Simulation summary

bare Cu(111), Br atom (in BBr2; bonded to B, and to Cu of the surface) of reacted BBr3 (split into BBr2 (on Cu) and Br (on Cu)), coverage 1.14 per nm² | r²SCAN on r²SCAN+rVV10 geometries (remark: other products may be lower) | Br Bader charge (ground state) -0.50 e | QTAIM charge of Br in the presence of the core hole, including the hole's charge 0.00 e | gain in QTAIM electron population of the adsorbate due to the core hole (exaggerates the charge transfer) 0.70
amorphous HfO<sub>2</sub> with a surface OH density of 6.7 nm⁻², Br atom (no bond to the surface; accepting 5 H bonds from O) of reacted HBr (split into Br (with no bond to the surface) and H (on O)), coverage 0.84 per nm² | r²SCAN on r²SCAN+rVV10 geometries (remark: one small patch, and a learned potential made the glass; other products may be lower) | Br Bader charge (ground state) -0.74 e | QTAIM charge of Br in the presence of the core hole, including the hole's charge 0.06 e | gain in QTAIM electron population of the adsorbate due to the core hole (exaggerates the charge transfer) 0.20
AlN(0001), with NH2 on three in four of the top Al atoms and NH3 on the rest, Br atom (no bond to the surface; accepting 3 H bonds from N) of reacted HBr (split into Br (with no bond to the surface) and H (on N)), coverage 1.00 per nm² | r²SCAN on r²SCAN+rVV10 geometries (remark: the slab has an unscreened polarization field; other products may be lower) | Br Bader charge (ground state) -0.76 e | QTAIM charge of Br in the presence of the core hole, including the hole's charge 0.06 e | gain in QTAIM electron population of the adsorbate due to the core hole (exaggerates the charge transfer) 0.18